Relaxed structures from a DFT study of these cases:
- an N dangling bond (backed by three Ga) with added F near the interface of Si3N4 on the polar faces of GaN
- an N dangling bond (backed by three Ga) near the interface of Si3N4 on the polar faces of GaN

They can include metastable forms and reference structures, such as a clean host or a free molecule. Learned potentials proposed many of the starting structures, and made any amorphous part.

A periodic cell (FGa75H20N146Si50, charge -1, net moment 1 μB), relaxed in r2SCAN:
292
Lattice="11.4786 0 0 -0.4415 11.4701 0 -0.2932 -0.2245 23.9293" pbc="T T T"
N 10.169 1.221 0.432
N 0.078 6.613 0.562
N 9.193 4.383 0.7
N 7.002 1.959 0.814
N 3.846 2.704 0.842
N 0.775 3.561 0.841
N 6.147 4.974 0.763
N 2.193 8.845 0.829
N 10.569 9.629 0.767
N 4.317 11.083 0.778
N 1.705 0.427 0.851
N 3.082 5.764 0.882
N 5.29 8.064 0.881
N 7.451 10.383 0.982
N 8.379 7.325 1.129
Ga 8.753 2.484 1.239
Ga 0.412 1.671 1.344
Ga 10.199 7.833 1.325
Ga 9.259 10.956 1.304
Ga 6.556 0.247 1.408
Ga 5.7 3.165 1.401
Ga 10.96 4.869 1.419
Ga 4.78 6.251 1.408
Ga 1.813 7.019 1.371
Ga 0.863 10.173 1.368
Ga 3.393 0.892 1.454
Ga 2.594 4.074 1.466
Ga 7.858 5.526 1.466
Ga 7.028 8.596 1.516
Ga 3.945 9.326 1.478
N 0.368 1.733 3.334
N 8.811 2.491 3.271
N 10.98 4.823 3.346
N 10.136 7.843 3.317
N 9.239 10.929 3.294
N 6.551 0.181 3.38
N 3.49 0.938 3.408
N 5.663 3.251 3.369
N 2.582 3.993 3.413
N 7.884 5.524 3.402
N 4.832 6.307 3.387
N 1.712 7.081 3.36
N 7.014 8.607 3.447
N 3.926 9.353 3.403
N 0.833 10.114 3.354
Ga 7.025 1.982 3.94
Ga 1.695 0.442 3.977
Ga 10.105 1.226 3.986
Ga 3.913 2.725 4.026
Ga 0.814 3.499 3.995
Ga 9.226 4.25 3.984
Ga 6.111 5.016 4.024
Ga 3.042 5.798 3.98
Ga -0.034 6.591 4.017
Ga 8.367 7.326 3.993
Ga 5.247 8.075 4.047
Ga 2.139 8.856 4.015
Ga 10.549 9.641 3.97
Ga 7.472 10.416 3.99
Ga 4.364 11.146 4.042
N 7.016 1.979 5.923
N 9.226 4.266 5.94
N 8.354 7.338 5.948
N 10.54 9.642 5.936
N 1.696 0.45 5.957
N 10.103 1.216 5.956
N 3.911 2.736 5.98
N 0.818 3.503 5.956
N 6.122 5.024 5.968
N 3.032 5.798 5.95
N -0.055 6.575 5.967
N 5.237 8.089 5.987
N 2.141 8.87 5.968
N 7.465 10.407 5.951
N 4.354 11.152 5.993
Ga 6.571 0.201 6.591
Ga 3.455 0.957 6.615
Ga 0.389 1.724 6.622
Ga 8.77 2.484 6.583
Ga 5.683 3.234 6.59
Ga 2.585 4.017 6.599
Ga 10.989 4.781 6.592
Ga 7.894 5.548 6.558
Ga 4.793 6.294 6.599
Ga 1.723 7.08 6.593
Ga 10.111 7.871 6.596
Ga 7.016 8.618 6.568
Ga 3.905 9.365 6.607
Ga 0.819 10.145 6.618
Ga 9.225 10.904 6.606
N 8.764 2.493 8.539
N 5.672 3.233 8.544
N 10.998 4.787 8.546
N 7.886 5.563 8.499
N 4.793 6.286 8.548
N 1.722 7.086 8.537
N 10.114 7.901 8.55
N 7.002 8.624 8.517
N 3.896 9.353 8.549
N 6.553 0.191 8.557
N 3.45 0.963 8.574
N 0.394 1.724 8.598
N 2.581 4.016 8.56
N 0.821 10.144 8.592
N 9.22 10.905 8.57
Ga 9.209 4.298 9.13
Ga -0.05 6.598 9.142
Ga 8.339 7.351 9.121
Ga 5.239 8.081 9.14
Ga 10.09 1.224 9.197
Ga 6.998 1.976 9.188
Ga 3.901 2.747 9.217
Ga 0.837 3.511 9.245
Ga 6.134 5.014 9.156
Ga 3.017 5.798 9.201
Ga 2.138 8.857 9.226
Ga 7.448 10.393 9.187
Ga 4.323 11.138 9.173
Ga 1.711 0.438 9.284
Ga 10.55 9.676 9.286
N 8.345 7.376 11.036
N 10.063 1.241 11.138
N 9.199 4.341 11.054
N 6.143 4.985 11.109
N 3.004 5.802 11.146
N -0.059 6.634 11.062
N 5.246 8.048 11.076
N 4.277 11.093 11.109
N 6.994 1.962 11.156
N 3.895 2.757 11.172
N 0.826 3.526 11.242
N 2.144 8.833 11.186
N 7.429 10.393 11.157
N 1.716 0.424 11.265
N 10.554 9.741 11.321
Ga 6.475 0.157 11.714
Ga 8.775 2.565 11.703
Ga 10.96 4.868 11.665
Ga 7.872 5.624 11.723
Ga 4.797 6.252 11.705
Ga 10.091 7.895 11.741
Ga 6.999 8.585 11.707
Ga 5.666 3.218 11.779
Ga 1.673 7.05 11.827
Ga 3.932 9.283 11.756
Ga 3.487 0.962 11.864
Ga 0.352 1.709 11.857
Ga 2.6 4.052 11.929
Ga 9.126 10.999 11.875
Ga 0.927 10.103 12.025
H 3.736 1.111 13.44
H 0.213 1.514 13.392
N 6.097 0.003 13.543
N 8.948 2.951 13.554
N 10.789 5.202 13.596
N 8.079 5.776 13.639
N 5.005 6.103 13.6
N 9.992 7.82 13.636
N 6.979 8.277 13.594
N 1.394 7.124 13.746
N 4.049 8.684 13.744
N 2.933 4.284 13.802
N 9.024 -0.01 13.935
N 5.566 3.137 13.866
H -0.022 4.535 14.019
N 1.543 9.809 13.978
H 6.536 3.39 14.093
Si 9.147 4.573 14.093
H 4.253 9.618 14.133
Si 8.397 7.42 14.165
Si 5.488 7.611 14.198
Si -0.225 6.84 14.286
Si 4.538 4.654 14.358
H 0.44 2.647 14.47
Si 2.372 8.334 14.493
H 9.315 10.96 14.494
Si 5.594 1.33 14.58
Si 6.953 11.175 14.615
Si 8.834 1.713 14.717
N 0.538 3.397 15.158
N 7.252 1.375 15.273
Si 2.157 3.913 15.277
Si 0.863 10.575 15.283
N 1.497 0.785 15.517
N 10.641 10.624 15.718
N 3.345 2.735 15.841
N 9.196 4.322 15.757
N 4.643 0.458 15.893
N 10.091 1.828 15.916
N 5.683 7.649 15.905
N 8.464 7.86 15.869
N 6.572 10.172 15.914
N -0.399 6.8 16.033
N 4.685 4.834 16.085
Si 10.605 3.453 16.19
N 2.795 8.035 16.173
Si -0.121 0.786 16.309
Si 3.001 1.172 16.275
H 9.028 5.105 16.378
N 1.93 5.258 16.41
Si 7.029 8.59 16.443
Si 9.794 7.592 16.938
Si 4.367 7.925 16.906
N 1.26 10.003 16.917
Si 5.257 10.864 16.916
Si 4.516 3.341 16.975
H 6.413 2.07 17.064
Si 3.428 5.395 17.213
Si 0.476 5.756 17.183
Si -0.39 10.183 17.355
N 4.231 9.578 17.522
N 11.063 4.206 17.625
Si 2.497 9.159 17.619
N 5.676 2.366 17.709
H 6.821 6.045 17.843
N 2.586 1.344 17.925
N -0.141 0.321 18.026
N 10.271 8.908 18.005
N 9.397 6.423 18.106
N 4.06 6.697 18.105
N 7.061 8.787 18.142
N 6.83 0.13 18.155
N 3.479 3.995 18.195
H 2.042 0.603 18.341
N 0.578 6.741 18.62
H 8.694 2.15 18.741
Si 7.919 6.016 18.825
Si 2.665 2.721 18.939
Si 7.355 10.375 18.867
Si 5.886 1.277 19.145
N 9.634 2.211 19.121
Si 10.046 3.892 19.066
N 2.097 8.844 19.346
Si 10.345 0.684 19.429
N 8.347 4.437 19.352
Si 10.53 6.519 19.435
N 8.953 10.691 19.483
Si 6.495 8.144 19.716
Si 4.28 6.285 19.839
Si 10.035 9.261 19.751
N 4.961 -0.068 19.94
N 1.3 3.018 19.97
Si 1.594 7.262 19.954
N 3.815 2.284 20.111
N 10.927 4.962 20.094
N 5.417 4.893 20.172
N 7.482 6.898 20.236
N 2.567 5.859 20.27
N 4.883 7.942 20.266
N 6.623 9.782 20.307
N 6.396 2.469 20.357
Si 7.11 4.039 20.448
N 9.836 7.726 20.405
N 2.13 0.308 20.508
Si 1.126 4.647 20.615
N -0.046 9.878 20.622
Si 1.698 10.052 20.597
Si 3.763 0.725 20.797
Si 4.891 3.355 20.757
Si 4.79 9.743 20.805
N 10.98 0.942 21.137
Si 1.122 1.588 21.057
H -0.404 10.665 21.172
H 0.138 8.205 21.525
N 0.714 7.364 21.573
Si 8.548 7.406 21.677
N 3.137 9.873 21.681
Si 7.308 10.232 21.872
N 8.315 0.449 22.073
N 7.361 4.277 22.182
N 8.486 9.088 22.182
H 7.506 1.038 22.285
N 0.814 4.822 22.33
N 4.524 3.593 22.419
N 9.601 6.014 22.415
N 5.549 10.182 22.39
N 4.064 0.923 22.474
Si 9.794 1.3 22.48
N 1.672 2.282 22.544
N 10.136 3.052 22.533
H 5.266 6.041 22.556
Si -0.144 6.221 22.651
Si 8.976 4.418 22.848
F 7.296 6.982 22.757
Si 5.773 4.723 22.934
Si 3.427 2.389 23.047
Si 0.391 3.352 23.044
Si 4.061 10.82 22.953
H 1.952 8.61 23.735
H 10.145 9.398 23.674
H 5.049 7.872 23.79
H 7.081 10.009 23.912

A periodic cell (FGa75H20N146Si50, net moment 2 μB), relaxed in r2SCAN:
292
Lattice="11.4786 0 0 -0.4415 11.4701 0 -0.2932 -0.2245 23.9293" pbc="T T T"
N 10.171 1.22 0.431
N 0.073 6.618 0.557
N 9.19 4.381 0.704
N 1.706 0.426 0.84
N 7.001 1.956 0.803
N 3.848 2.701 0.84
N 0.774 3.561 0.843
N 6.144 4.97 0.763
N 2.193 8.846 0.833
N 10.571 9.63 0.779
N 4.316 11.08 0.778
N 3.08 5.762 0.869
N 5.29 8.063 0.886
N 7.45 10.382 0.989
N 8.38 7.325 1.135
Ga 8.748 2.478 1.252
Ga 10.2 7.839 1.347
Ga 9.258 10.955 1.316
Ga 6.556 0.248 1.416
Ga 0.415 1.667 1.352
Ga 5.701 3.159 1.409
Ga 10.958 4.864 1.429
Ga 4.775 6.25 1.415
Ga 1.815 7.017 1.374
Ga 0.865 10.176 1.381
Ga 3.39 0.89 1.46
Ga 2.597 4.075 1.47
Ga 7.852 5.524 1.476
Ga 7.024 8.597 1.531
Ga 3.946 9.325 1.488
N 0.369 1.732 3.334
N 8.81 2.491 3.272
N 10.979 4.823 3.348
N 10.136 7.843 3.324
N 9.239 10.93 3.298
N 6.551 0.182 3.382
N 3.489 0.938 3.408
N 5.663 3.249 3.37
N 2.583 3.993 3.412
N 7.883 5.524 3.404
N 4.83 6.306 3.387
N 1.711 7.081 3.357
N 3.926 9.353 3.407
N 0.833 10.116 3.358
N 7.014 8.606 3.454
Ga 1.695 0.443 3.986
Ga 10.105 1.227 3.992
Ga 7.024 1.981 3.95
Ga 3.913 2.724 4.03
Ga 0.815 3.499 3.999
Ga 9.224 4.25 3.991
Ga 6.108 5.016 4.03
Ga 3.041 5.798 3.987
Ga -0.032 6.59 4.024
Ga 8.366 7.325 4.004
Ga 2.138 8.855 4.02
Ga 10.549 9.644 3.979
Ga 7.471 10.417 3.998
Ga 4.364 11.147 4.048
Ga 5.246 8.074 4.054
N 7.016 1.979 5.927
N 9.226 4.266 5.941
N 10.54 9.643 5.939
N 1.697 0.451 5.961
N 10.103 1.217 5.958
N 3.911 2.737 5.981
N 0.819 3.503 5.956
N 6.122 5.025 5.97
N 3.032 5.799 5.952
N -0.055 6.575 5.969
N 8.354 7.338 5.953
N 5.237 8.089 5.99
N 2.141 8.87 5.97
N 7.465 10.408 5.954
N 4.354 11.153 5.995
Ga 6.57 0.202 6.596
Ga 3.456 0.959 6.619
Ga 0.389 1.725 6.625
Ga 8.771 2.484 6.587
Ga 5.683 3.235 6.593
Ga 2.586 4.018 6.602
Ga 10.99 4.782 6.595
Ga 7.894 5.549 6.562
Ga 4.793 6.295 6.603
Ga 1.723 7.081 6.597
Ga 10.111 7.872 6.6
Ga 7.015 8.618 6.573
Ga 3.905 9.365 6.61
Ga 0.82 10.146 6.622
Ga 9.225 10.905 6.609
N 8.764 2.494 8.541
N 5.673 3.234 8.546
N 10.998 4.788 8.548
N 7.886 5.564 8.502
N 1.722 7.088 8.539
N 7.003 8.625 8.519
N 6.554 0.192 8.56
N 3.45 0.965 8.576
N 0.395 1.725 8.6
N 2.582 4.017 8.561
N 4.793 6.288 8.55
N 10.114 7.902 8.552
N 3.897 9.354 8.551
N 0.823 10.147 8.595
N 9.22 10.907 8.571
Ga 9.21 4.299 9.13
Ga -0.049 6.6 9.142
Ga 8.34 7.353 9.122
Ga 5.24 8.082 9.141
Ga 10.091 1.225 9.197
Ga 6.999 1.977 9.189
Ga 3.902 2.749 9.216
Ga 0.837 3.512 9.244
Ga 6.135 5.016 9.156
Ga 3.018 5.799 9.2
Ga 2.139 8.858 9.226
Ga 7.449 10.394 9.186
Ga 4.323 11.139 9.172
Ga 1.712 0.441 9.285
Ga 10.551 9.677 9.284
N 8.346 7.378 11.039
N 10.066 1.244 11.138
N 9.199 4.342 11.056
N 6.143 4.988 11.109
N 3.005 5.804 11.146
N -0.059 6.636 11.063
N 5.248 8.05 11.079
N 4.277 11.095 11.109
N 6.995 1.963 11.158
N 3.896 2.76 11.173
N 0.827 3.528 11.242
N 2.146 8.834 11.186
N 7.431 10.394 11.156
N 1.72 0.429 11.272
N 10.556 9.743 11.32
Ga 6.477 0.157 11.708
Ga 8.776 2.566 11.7
Ga 10.961 4.87 11.658
Ga 7.872 5.625 11.718
Ga 4.798 6.254 11.703
Ga 10.092 7.899 11.736
Ga 7 8.588 11.707
Ga 5.669 3.222 11.774
Ga 1.675 7.051 11.821
Ga 3.933 9.285 11.751
Ga 3.494 0.966 11.859
Ga 0.352 1.713 11.857
Ga 2.6 4.054 11.922
Ga 9.128 11.001 11.867
Ga 0.928 10.105 12.015
H 3.779 1.129 13.445
H 0.207 1.522 13.394
N 6.092 -0.009 13.536
N 8.95 2.951 13.553
N 10.789 5.204 13.594
N 8.078 5.777 13.637
N 5.005 6.105 13.6
N 9.992 7.824 13.636
N 6.981 8.281 13.599
N 1.396 7.124 13.746
N 4.052 8.683 13.747
N 2.934 4.281 13.799
N 9.019 -0.006 13.933
N 5.564 3.14 13.863
H -0.021 4.538 14.011
N 1.548 9.81 13.973
H 6.534 3.389 14.094
Si 9.147 4.573 14.085
H 4.256 9.621 14.128
Si 8.398 7.418 14.157
Si 5.49 7.611 14.195
Si -0.224 6.841 14.273
Si 4.54 4.653 14.351
H 0.431 2.651 14.46
Si 2.376 8.335 14.484
H 9.309 10.961 14.487
Si 5.575 1.326 14.556
Si 6.948 11.178 14.607
Si 8.824 1.713 14.712
N 0.535 3.393 15.158
N 7.239 1.376 15.263
Si 2.156 3.908 15.266
Si 0.864 10.578 15.271
N 1.494 0.787 15.512
N 10.641 10.625 15.713
N 3.342 2.736 15.844
N 9.194 4.326 15.753
N 4.635 0.456 15.889
N 10.08 1.828 15.92
N 5.69 7.646 15.908
N 8.466 7.854 15.871
N 6.572 10.177 15.912
N -0.399 6.798 16.028
N 4.686 4.836 16.082
Si 10.599 3.451 16.181
N 2.796 8.035 16.173
Si -0.124 0.791 16.298
Si 2.999 1.171 16.27
H 9.032 5.117 16.361
N 1.932 5.255 16.402
Si 7.032 8.598 16.43
Si 9.799 7.589 16.924
Si 4.369 7.924 16.901
N 1.262 10.006 16.911
Si 5.252 10.868 16.901
Si 4.516 3.343 16.969
H 6.405 2.069 17.056
Si 3.429 5.395 17.204
Si 0.479 5.748 17.158
Si -0.384 10.19 17.34
N 4.238 9.577 17.523
N 11.06 4.206 17.621
Si 2.504 9.163 17.6
N 5.674 2.37 17.705
N 2.579 1.341 17.921
H 6.808 6.075 17.894
N -0.142 0.32 18.024
N 10.276 8.91 17.999
N 6.818 0.139 18.149
N 9.411 6.438 18.125
N 4.055 6.696 18.104
N 7.083 8.802 18.136
N 3.482 4.001 18.197
H 2.019 0.608 18.329
N 0.586 6.733 18.602
H 8.716 2.141 18.686
Si 7.943 6.003 18.828
Si 2.671 2.718 18.929
Si 7.35 10.4 18.856
Si 5.867 1.281 19.137
N 9.632 2.209 19.123
Si 10.059 3.881 19.061
N 2.099 8.843 19.336
Si 10.355 0.694 19.431
N 8.358 4.438 19.365
Si 10.568 6.485 19.431
N 8.951 10.703 19.479
Si 6.522 8.184 19.697
Si 10.026 9.304 19.7
Si 4.297 6.277 19.826
N 4.956 -0.084 19.938
Si 1.605 7.257 19.915
N 1.316 3.015 19.977
N 3.841 2.27 20.083
N 10.936 4.947 20.1
N 5.445 4.899 20.166
N 7.595 6.98 20.236
N 2.574 5.87 20.283
N 4.93 7.92 20.263
N 6.638 9.8 20.307
N 6.401 2.456 20.357
N 9.79 7.728 20.395
N 2.125 0.297 20.508
Si 7.127 4.006 20.456
Si 1.142 4.639 20.628
N -0.061 9.846 20.621
Si 1.708 10.044 20.59
Si 4.898 3.355 20.749
Si 3.763 0.719 20.79
Si 4.796 9.747 20.805
N 10.982 0.934 21.138
Si 1.122 1.581 21.063
H -0.427 10.615 21.198
N 0.601 7.335 21.485
H 0.127 8.239 21.507
N 3.136 9.849 21.678
Si 8.517 7.406 21.782
Si 7.305 10.238 21.886
N 8.317 0.446 22.077
N 7.357 4.274 22.183
N 8.475 9.083 22.217
H 7.509 1.033 22.3
N 0.804 4.828 22.334
N 4.516 3.586 22.404
N 9.573 6.021 22.426
N 5.546 10.177 22.387
N 4.056 0.913 22.466
Si 9.794 1.296 22.495
N 1.671 2.285 22.543
N 10.134 3.054 22.53
H 5.245 6.024 22.551
Si -0.171 6.21 22.666
F 7.238 6.971 22.766
Si 8.965 4.403 22.863
Si 5.76 4.713 22.94
Si 3.426 2.381 23.05
Si 4.058 10.814 22.959
Si 0.39 3.351 23.052
H 1.962 8.626 23.741
H 10.154 9.401 23.687
H 5.049 7.872 23.795
H 7.079 10.004 23.921

A periodic cell (FGa75H20N146Si50, charge -2), relaxed in r2SCAN:
292
Lattice="11.4786 0 0 -0.4415 11.4701 0 -0.2932 -0.2245 23.9293" pbc="T T T"
N 10.168 1.217 0.433
N 0.069 6.613 0.562
N 9.189 4.376 0.705
N 7.001 1.953 0.821
N 3.845 2.7 0.848
N 0.772 3.56 0.846
N 6.146 4.966 0.775
N 2.193 8.844 0.84
N 10.566 9.618 0.784
N 4.318 11.079 0.781
N 1.703 0.421 0.859
N 3.081 5.764 0.895
N 5.291 8.062 0.895
N 7.451 10.374 0.987
Ga 8.75 2.491 1.244
N 8.376 7.315 1.194
Ga 0.409 1.668 1.346
Ga 10.128 7.816 1.343
Ga 9.257 10.943 1.309
Ga 6.564 0.236 1.413
Ga 5.705 3.166 1.41
Ga 10.95 4.877 1.422
Ga 4.785 6.251 1.416
Ga 1.8 7.016 1.373
Ga 0.853 10.163 1.378
Ga 3.392 0.886 1.458
Ga 2.592 4.074 1.47
Ga 7.872 5.577 1.47
Ga 7.071 8.553 1.515
Ga 3.952 9.318 1.484
N 0.37 1.732 3.339
N 8.815 2.482 3.278
N 9.242 10.925 3.304
N 6.552 0.184 3.387
N 3.492 0.937 3.413
N 5.659 3.244 3.379
N 2.583 3.989 3.42
N 10.982 4.822 3.353
N 7.877 5.485 3.43
N 4.835 6.304 3.398
N 1.722 7.077 3.368
N 10.183 7.855 3.364
N 3.922 9.354 3.411
N 0.839 10.121 3.366
N 6.994 8.626 3.473
Ga 7.027 1.981 3.94
Ga 8.375 7.323 3.894
Ga 1.697 0.442 3.978
Ga 10.105 1.219 3.987
Ga 3.914 2.722 4.028
Ga 0.812 3.501 3.994
Ga 9.224 4.246 3.99
Ga 6.117 5.011 4.031
Ga 3.048 5.797 3.979
Ga -0.025 6.594 4.029
Ga 2.139 8.854 4.016
Ga 10.557 9.638 3.983
Ga 7.47 10.41 3.993
Ga 4.367 11.143 4.042
Ga 5.252 8.077 4.051
N 7.018 1.978 5.931
N 8.357 7.337 5.919
N 1.7 0.45 5.964
N 10.106 1.216 5.963
N 3.912 2.734 5.987
N 0.822 3.5 5.961
N 9.234 4.26 5.953
N 6.119 5.021 5.982
N 3.033 5.796 5.957
N -0.047 6.567 5.985
N 5.233 8.087 5.999
N 2.142 8.869 5.976
N 10.544 9.649 5.954
N 7.468 10.412 5.963
N 4.356 11.152 5.998
Ga 7.9 5.558 6.537
Ga 7.026 8.609 6.546
Ga 6.574 0.2 6.591
Ga 3.457 0.956 6.615
Ga 0.391 1.723 6.621
Ga 8.773 2.483 6.584
Ga 5.686 3.234 6.591
Ga 2.587 4.016 6.598
Ga 10.993 4.778 6.596
Ga 4.795 6.293 6.599
Ga 1.726 7.079 6.595
Ga 10.103 7.867 6.575
Ga 3.907 9.363 6.607
Ga 0.821 10.144 6.62
Ga 9.227 10.905 6.608
N 8.765 2.492 8.545
N 5.673 3.232 8.55
N 7.888 5.563 8.493
N 1.726 7.087 8.544
N 10.115 7.901 8.545
N 7.005 8.623 8.51
N 6.553 0.191 8.563
N 3.451 0.963 8.579
N 0.396 1.723 8.603
N 2.583 4.015 8.564
N 11.001 4.785 8.554
N 4.794 6.285 8.554
N 3.897 9.355 8.554
N 0.825 10.145 8.599
N 9.221 10.907 8.578
Ga 9.209 4.3 9.124
Ga 6.139 5.016 9.149
Ga -0.05 6.6 9.134
Ga 8.341 7.351 9.111
Ga 5.244 8.082 9.132
Ga 10.092 1.224 9.197
Ga 7 1.975 9.188
Ga 3.903 2.747 9.215
Ga 0.839 3.51 9.245
Ga 3.019 5.798 9.2
Ga 2.14 8.857 9.226
Ga 7.449 10.39 9.18
Ga 4.324 11.138 9.172
Ga 1.712 0.438 9.285
Ga 10.551 9.673 9.278
N 8.346 7.377 11.032
N 10.065 1.243 11.14
N 9.2 4.343 11.053
N 6.145 4.986 11.107
N 3.005 5.802 11.147
N -0.058 6.636 11.059
N 5.247 8.05 11.074
N 4.277 11.095 11.11
N 6.996 1.964 11.159
N 3.896 2.758 11.174
N 0.827 3.526 11.246
N 2.145 8.835 11.188
N 7.43 10.394 11.156
N 1.717 0.425 11.269
N 10.555 9.742 11.321
Ga 6.476 0.158 11.711
Ga 8.777 2.568 11.701
Ga 10.961 4.87 11.659
Ga 7.874 5.626 11.719
Ga 4.799 6.254 11.7
Ga 10.091 7.896 11.735
Ga 7.001 8.586 11.702
Ga 5.668 3.221 11.776
Ga 1.674 7.051 11.823
Ga 3.933 9.284 11.752
Ga 3.488 0.964 11.864
Ga 0.352 1.709 11.858
Ga 2.602 4.053 11.927
Ga 9.127 10.999 11.869
Ga 0.926 10.103 12.025
H 3.74 1.117 13.442
H 0.213 1.511 13.394
N 6.096 0.01 13.539
N 8.95 2.954 13.552
N 10.791 5.206 13.592
N 8.08 5.778 13.637
N 5.005 6.106 13.596
N 9.992 7.823 13.631
N 6.979 8.278 13.59
N 1.396 7.126 13.742
N 4.048 8.687 13.742
N 2.934 4.287 13.8
N 9.023 -0.007 13.934
N 5.565 3.142 13.865
H -0.021 4.538 14.015
N 1.54 9.809 13.981
H 6.535 3.394 14.093
Si 9.15 4.576 14.089
H 4.253 9.62 14.132
Si 8.398 7.423 14.162
Si 5.488 7.614 14.194
Si -0.224 6.844 14.282
Si 4.537 4.658 14.356
H 0.443 2.646 14.463
Si 2.372 8.335 14.492
H 9.312 10.963 14.494
Si 5.59 1.334 14.578
Si 6.95 11.183 14.612
Si 8.835 1.716 14.715
N 0.539 3.398 15.149
N 7.251 1.382 15.269
Si 2.156 3.916 15.273
Si 0.858 10.572 15.289
N 1.495 0.783 15.519
N 10.638 10.623 15.724
N 3.342 2.736 15.837
N 9.201 4.326 15.753
N 4.64 0.462 15.89
N 10.093 1.829 15.911
N 5.682 7.654 15.899
N 8.465 7.868 15.863
N 6.567 10.179 15.906
N -0.394 6.808 16.026
N 4.681 4.837 16.081
Si 10.608 3.452 16.184
N 2.794 8.035 16.171
Si -0.123 0.785 16.314
Si 2.999 1.173 16.274
H 9.043 5.11 16.375
N 1.93 5.261 16.403
Si 7.028 8.599 16.434
Si 9.798 7.6 16.935
Si 4.366 7.928 16.904
N 1.255 9.999 16.921
Si 5.255 10.869 16.916
Si 4.512 3.344 16.972
H 6.414 2.079 17.067
Si 3.425 5.399 17.213
Si 0.476 5.758 17.178
Si -0.395 10.183 17.366
N 4.226 9.582 17.517
N 11.07 4.201 17.618
Si 2.493 9.157 17.623
N 5.671 2.373 17.706
H 6.844 6.016 17.777
N 2.587 1.345 17.924
N -0.137 0.326 18.029
N 10.262 8.911 18.011
N 9.41 6.411 18.084
N 4.06 6.699 18.102
N 7.05 8.802 18.127
N 6.818 0.14 18.152
N 3.474 3.996 18.19
H 2.045 0.604 18.342
N 0.582 6.742 18.613
H 8.662 2.157 18.838
Si 7.922 6.005 18.783
Si 2.669 2.72 18.942
Si 7.347 10.385 18.862
Si 5.872 1.287 19.148
N 9.637 2.211 19.113
Si 10.046 3.89 19.059
N 8.347 4.435 19.341
N 2.093 8.844 19.348
Si 10.345 0.686 19.432
Si 10.532 6.512 19.424
N 8.945 10.701 19.47
Si 6.492 8.145 19.698
Si 4.28 6.288 19.841
Si 10.014 9.261 19.774
N 4.958 -0.069 19.94
N 1.309 3.016 19.975
Si 1.588 7.261 19.959
N 3.832 2.277 20.1
N 10.933 4.957 20.081
N 5.412 4.894 20.168
N 7.485 6.896 20.171
N 2.567 5.861 20.269
N 4.882 7.945 20.259
N 6.618 9.783 20.299
N 6.402 2.479 20.353
N 9.838 7.71 20.393
N 2.128 0.309 20.509
Si 7.11 4.057 20.45
Si 1.124 4.645 20.62
N -0.052 9.879 20.623
Si 1.695 10.05 20.601
Si 3.762 0.72 20.801
Si 4.895 3.356 20.763
Si 4.792 9.743 20.806
N 10.979 0.94 21.138
Si 1.119 1.586 21.063
H -0.406 10.663 21.18
H 0.131 8.2 21.524
N 0.709 7.36 21.573
Si 8.538 7.404 21.657
N 3.138 9.875 21.68
Si 7.317 10.232 21.864
N 8.315 0.452 22.068
N 8.522 9.104 22.121
N 7.354 4.284 22.185
H 7.506 1.033 22.303
N 0.807 4.821 22.33
N 4.521 3.589 22.42
N 9.591 6.008 22.398
N 5.552 10.183 22.386
N 4.062 0.921 22.476
Si 9.792 1.3 22.491
N 1.67 2.282 22.548
N 10.133 3.051 22.533
H 5.246 6.031 22.57
F 7.231 7.021 22.614
Si -0.159 6.219 22.661
Si 8.969 4.425 22.86
Si 0.385 3.352 23.05
Si 5.769 4.722 22.954
Si 4.065 10.817 22.958
Si 3.426 2.386 23.055
H 1.949 8.61 23.747
H 10.148 9.382 23.69
H 5.058 7.864 23.804
H 7.082 9.996 23.917
